First-principles data

[rVV10] Ga2NCl in P3m1: unit-cell parameter a = 3.293 angstrom, cell length c = 34.03 angstrom, theoretical density = 3.927 g/cm^3, avg. NN distance r_NN = 2.247 angstrom
[rev-vdW-DF2] WO2Br2 in Pmma, -0.5% uniaxial strain along [100]: unit-cell parameter a = 7.506 angstrom, lattice parameter b = 8.548 angstrom, cell length c = 3.887 angstrom, theoretical density = 5.002 g/cm^3, avg. NN distance r_NN = 2.083 angstrom, shortest O nearest-neighbour distance = 1.783 angstrom